compound	method	percent change of axes for 1 percent of volume (a)	percent change of axes for 1 percent of volume (c)
ThCr2Si2-type ScCo₂Si₂	r2SCAN	0.33	0.34